Simulation summary

BeSO4 (I-4) by r2SCAN+rVV10 → shear modulus μ 38 GPa, E 86 GPa
Ca1 Se4 Sn3 (#221) by r2SCAN+rVV10 → shear modulus μ 31 GPa, E 78 GPa
B2 C2 Mg1 (#58) by r²SCAN → shear modulus μ 127 GPa, E 296 GPa
A15 Nb3Ga (Pm-3n) by r²SCAN → shear modulus μ 39 GPa, E 109 GPa
Li1 N4 Nb2 Ta1 (#51) by r²SCAN → shear modulus μ 199 GPa, E 481 GPa
Al1 Co4 Fe1 (#12) by r²SCAN → shear modulus μ 102 GPa, E 258 GPa
FeNi3 (P63/mmc) by r²SCAN → shear modulus μ 104 GPa, E 269 GPa
Fe3 Ge4 Ni1 (#146) by r²SCAN → shear modulus μ 69 GPa, E 173 GPa
MoTcP2 (P63/mmc) by r²SCAN → shear modulus μ 127 GPa, E 323 GPa
Ca2 Ga1 N4 P1 (#82) by r²SCAN → shear modulus μ 65 GPa, E 168 GPa
MgNi2H3 (Cmce) by r²SCAN → shear modulus μ 63 GPa, E 163 GPa
Cr1 H7 K3 (#42) by r²SCAN → shear modulus μ 15 GPa, E 39 GPa
Ge1 N1 V2 (#194) by r²SCAN → shear modulus μ 84 GPa, E 215 GPa
Al2 Mn1 Se4 Te1 V1 (#6) by r²SCAN → shear modulus μ 16 GPa, E 40 GPa
F4 N2 Ni1 O2 (#14) by r2SCAN+rVV10 → shear modulus μ 20 GPa, E 51 GPa
Al1 O4 Y2 (#139) by r²SCAN → shear modulus μ 102.5 GPa, E 260 GPa